First-principles data

RuAl(110) on LaOCl(001) (matlockite structure) / r2SCAN+rVV10 / spacing: 2.51 Å
tungsten(110) [Im-3m] on cubic boron phosphide (110) / r2SCAN+rVV10 with HSE06 band edges (remark: this method failed a lab check: a barrier's change between two metals on one substrate) / electron barrier: 0.85 eV / hole barrier: 1.10 eV
fluorite-structured barium fluoride (111)–hafnium(0001) interface / r2SCAN+rVV10 with HSE06 band edges / electron barrier: 1.84 eV
hexagonal zirconium(0001) on orthorhombic magnesium niobate (100) / r2SCAN+rVV10 with HSE06 band edges (remark: this method failed a lab check: a barrier's change between two metals on one substrate) / electron barrier: 0.89 eV / hole barrier: 4.29 eV